Computed values

| Crystal | Symmetry | Method | Remark | Result |
|---|---|---|---|---|
| rhombohedral Bi2Sr3 | R-3 | HSE06+SOC | - | intrinsic carrier concentration ni at T = 300 K 8.6e+16 per cm³; intrinsic carrier concentration ni at T = 600 K 2.2e+18 per cm³; intrinsic carrier concentration ni at T = 900 K 9.6e+18 per cm³ |
| orthorhombic IrScGe | Pnma | HSE06+SOC | - | intrinsic carrier concentration ni at T = 300 K 1.3e+20 per cm³; intrinsic carrier concentration ni at T = 600 K 2.1e+20 per cm³; intrinsic carrier concentration ni at T = 900 K 3.2e+20 per cm³ |
| monoclinic ScBiAg2S4 | P2/m | r2SCAN+SOC | The undoped crystal's own electrons and holes change the coefficient by 10 μV/K or more up to 10¹⁸ per cm³ at 900 K, and the second set's often at heavier doping and lower temperature too. Those values hang on the gap, and on giving electrons and holes the same relaxation time. r2SCAN usually makes a gap too narrow. HSE06 gives these bands a gap of 1.15 eV | intrinsic carrier concentration ni at T = 600 K 1.1e+16 per cm³; intrinsic carrier concentration ni at T = 900 K 5e+17 per cm³ |
| tetragonal Al2CuAgSe4 | I-42m | HSE06+SOC | - | intrinsic carrier concentration ni at T = 900 K 8.8e+14 per cm³ |